First-principles data

monoclinic CsCuTeS3 (space group C2/m) was studied in r²SCAN+rVV10, where its theoretical density equals 4.02 g cm⁻³, its E_hull (compound itself excluded from the hull) equals 96 meV atom⁻¹ and its cohesive energy per atom equals 3.22 eV atom⁻¹.

trigonal LiSr2(SO4)2(OH) (space group P31) was studied in DFT-PBEsol, where its theoretical density equals 3.42 g cm⁻³ and its E_hull (compound itself excluded from the hull) equals 47 meV atom⁻¹.

Within DFT-r2SCAN, Ti16Ru15Ag (space group Fm-3m) is found to have a theoretical density of 8.52 g cm⁻³, an E_hull (compound itself excluded from the hull) of 35 meV atom⁻¹, a cohesive energy per atom of 6.14 eV atom⁻¹ and a DOS at the Fermi level of 0.38 per eV per atom.

Within DFT-r2SCAN, orthorhombic ScCo2RuB2 (space group Cmmm) is found to have a theoretical density of 7.21 g cm⁻³, an E_hull (compound itself excluded from the hull) of 58 meV atom⁻¹, a cohesive energy per atom of 5.83 eV atom⁻¹ and a DOS at the Fermi level of 0.47 per eV per atom.

Within DFT-r2SCAN, trigonal TiTaWC3 (space group P3m1) is found to have a theoretical density of 11.79 g cm⁻³, an E_hull (compound itself excluded from the hull) of 136 meV atom⁻¹, a cohesive energy per atom of 7.77 eV atom⁻¹ and a DOS at the Fermi level of 0.35 per eV per atom.

Within DFT-r2SCAN, orthorhombic Mn5GeSi2 (space group Cmcm) is found to have a theoretical density of 6.42 g cm⁻³, an E_hull (compound itself excluded from the hull) of 4 meV atom⁻¹, a cohesive energy per atom of 3.98 eV atom⁻¹ and a DOS at the Fermi level of 0.33 per eV per atom.

Within DFT-r2SCAN, wolframite InTaO4 (space group P2/c) is found to have a theoretical density of 8.23 g cm⁻³, an E_hull (compound itself excluded from the hull) of -58 meV atom⁻¹ and a cohesive energy per atom of 6.25 eV atom⁻¹.

hexagonal HoErTaB6 (space group P-6m2) was studied in r²SCAN+rVV10, where its theoretical density equals 10.06 g cm⁻³, its E_hull (compound itself excluded from the hull) equals 13 meV atom⁻¹ and its DOS at the Fermi level equals 0.18 per eV per atom.